SevenNet-l3i5+D3(BJ) (machine-learned potential) gives InAlO3 (R3m) (+1.6% uniaxial strain along [0001]) (remark: without LO-TO splitting) a highest Γ-point phonon frequency of 624 1/cm.

PET-MAD-S 1.6 (machine-learned potential) predicts that Ti3Nb3Al2C4 (P3m1, No. 156) (remark: without LO-TO splitting) has a highest Γ-point phonon frequency of 666 1/cm.

PET-OMAD-S (machine-learned potential) predicts that AlB5N4Sb2 (Cm) (remark: without LO-TO splitting) has a highest Γ-point phonon frequency of 1332 1/cm.

DFT (PBEsol) gives ZrNbMo2N4 (P2/m) (remark: without LO-TO splitting) a highest Γ-point phonon frequency of 608 1/cm.